First-principles data

a-SiO₂ slab carrying 1.4 free OH per nm² of surface, etch step (*O)SiF3 + HF(g) + H2O(g) → *OH + H2O(g) + SiF4(g) (HF breaking the last Si-O back bond, with H2O as the proton's relay; once the site has reacted with 2 HF), Si site, reactant r(Si-F) = 1.56, 1.57, 1.58 Å and r(Si-O) = 1.59 Å, rupture of the 1.59 Å bond, A_cell = 1.45 nm² by rev-vdW-DF2//r2SCAN+rVV10 (remark: r2SCAN+rVV10 missed its lab check on barriers; a higher saddle may lie on the way; one patch of a glass that a learned potential made; one site of one small amorphous model; the saddle covers only a later part of the step; the saddle covers only part of the step; the surface is metastable, as it has a lower form) → reverse barrier (from the adsorbed products) 0.42 eV
F-terminated α-Al₂O₃(0001) (15.3 F/nm²), ligand transfer F* + CCl4 → Cl* + CFCl3, which hands Cl to a top Al atom (originally bonded to 3 O and 3 F), 1.37 nm² slab cell by RPBE//r2SCAN+rVV10 (remark: r2SCAN+rVV10 missed its lab check on barriers; a lower path may exist; a surface atom is also pulled from its site; its electronic state is in doubt) → reverse barrier (from an intermediate) 0.42 eV
dangling bond on a Ga atom back-bonded to two As and one O, near the interface between Al₂O₃ and GaAs(001) terminated by Ga, 0.5 Å into the GaAs from interface 2, the lower cation-terminated (001) face of GaAs against Al2O3, total charge +1, reaction: Ga-H → bare Ga + H in a nearby bond by HSE06 (remark: one path at one site in one model; not checked against measurements) → reverse barrier 0.13 eV
Cl-covered Si₀.₅Ge₀.₅(100) surface (2×1, 1 Cl on each dimer atom), etch step (*Si)GeCl3 → *SiCl + GeCl2(g) (GeCl2 leaving; once the site has reacted with 2 HCl), at the Ge initially coordinated to three Cl (2.15, 2.16, 2.16 Å) and one Si (2.45 Å), cleavage of its 2.16 and 2.45 Å bonds, 1.22 nm² surface cell by r2SCAN+rVV10 (remark: this method missed its lab check on barriers; includes the strain of a crowded layer; may include the relief of strain in an etched pit; one random arrangement of the alloy) → reverse barrier (from the adsorbed products) 0.99 eV
ordinary In–O bond in the vicinity of the interface of amorphous Al₂O₃ on amorphous InGaZnO₄, 3.3 Å into the amorphous InGaZnO4 from interface 2, total charge 0, reaction: In-O + H2 → In-H + H-O by r2SCAN+rVV10 (remark: one path at one site in one model; may include a change elsewhere in the stack; the products have a lower arrangement; not checked against measurements) → reverse barrier 0.19 eV, reaction energy (final less initial state) 0.81 eV
Si dangling bond bonded to two O atoms and one Si atom near the interface between SiO₂ and Si(001) in model 2, 0.9 Å into the amorphous SiO2 from interface 1, total charge 0, reaction: Si• + H2 → Si-H + H by r2SCAN+rVV10 (remark: one path at one site in one model; the end is hardly a minimum; the same calculation in HSE06 missed its lab check) → reverse barrier 0.00 eV, reaction energy (final less initial state) 0.87 eV
F-Si(100) surface (2×1, 1 F on each dimer atom), etch step (*Si)SiF3 + H2O(g) → *SiH + SiF3(OH)(g) (H2O breaking the last Si-Si back bond; once the site has reacted with 2 F2), A_cell = 1.18 nm² by HSE06-D3(BJ)//r2SCAN+rVV10 with a CCSD(T) cluster correction (remark: r2SCAN+rVV10 missed its lab check on barriers; a higher saddle may lie on the way; may include the relief of strain in an etched pit; the saddle covers only a later part of the step; the saddle covers only part of the step) → reverse barrier (from the adsorbed products) 2.15 eV
near-interface Si dangling bond with three O back-bonds at SiO₂/Si-strained Si₀.₇₅Ge₀.₂₅(001), 3.6 Å into the amorphous SiO2 from interface 2, total charge 0, reaction: Si-H + H2O → Si-OH + H2 by RPBE (remark: one path at one site in one model; the products have a lower arrangement; not checked against measurements) → reverse barrier 1.80 eV, reaction energy (final less initial state) -0.39 eV